DFT results

- Sc$_4$Mg$_3$Hf in P4/mmm: DFT (r2SCAN) Sc 3d PDOS per atom integrated over occupied states 2.0, normalized first moment of the occupied Sc 3d projected density of states about E$_F$ -1.01 eV, Hf 5d PDOS per atom integrated over occupied states 3.2, normalized first moment of the occupied Hf 5d projected density of states about E$_F$ -1.16 eV
- Sr$_2$CuZn in R3m: r2SCAN+rVV10 Cu 3d PDOS per atom integrated over occupied states 9.9, normalized first moment of the occupied Cu 3d projected density of states about E$_F$ -3.08 eV, Zn 3d PDOS per atom integrated over occupied states 10, normalized first moment of the occupied Zn 3d projected density of states about E$_F$ -7.43 eV
- La$_4$IrSi$_3$ in Pmm2: DFT (r2SCAN) La 5d PDOS per atom integrated over occupied states 2.2, normalized first moment of the occupied La 5d projected density of states about E$_F$ -2.00 eV, La 4f PDOS per atom integrated over occupied states 0.2, normalized first moment of the occupied La 4f projected density of states about E$_F$ -1.65 eV, Ir 5d PDOS per atom integrated over occupied states 8.0, normalized first moment of the occupied Ir 5d projected density of states about E$_F$ -2.70 eV
- CaCuAlGe$_2$ in I$\bar{4}$m2: DFT (r2SCAN) Ge 4p PDOS per atom integrated over occupied states 3.4, normalized first moment of the occupied Ge 4p projected density of states about E$_F$ -3.78 eV